Calculated properties

Task: estimate the optB88-vdW result for V_B (q = 0) (site 1 of 2) in orthorhombic TiWB2 (Amm2, orthorhombic) (28-site supercell).
Answer: average DOS within approximately ±0.4 eV of the Fermi level 0.307 states/eV per atom

Task: estimate the optPBE-vdW result for V_Fe (q = 0) (site 2 of 3) in rhombohedral Sc2HfFe9 (R-3m, rhombohedral) (36 atoms per supercell, pure elements as reference) (remark: doubtful: it includes the strain energy of another functional's geometry).
Answer: E_f 1.3 eV

Q: What does vdW-DF-C09 give for Ru_Ir in rhombohedral Sr2IrNi (R3m, rhombohedral) (1 of 7 replaced)?
A: The average DOS within approximately ±0.4 eV of the Fermi level is 1.122 states/eV per atom, the near-EF spin polarization is -10.95 %, the total spin moment ms of the cell is 2.319 μ_B and the maximum spin magnetic moment on a single atom is 0.707 μ_B.

Q: What does HISS give for a (101) film of Ta3B2 (about 9 Å thick, with V for the outermost Ta)?
A: The average DOS within approximately ±0.2 eV of the Fermi level is 0.284 states/eV per atom.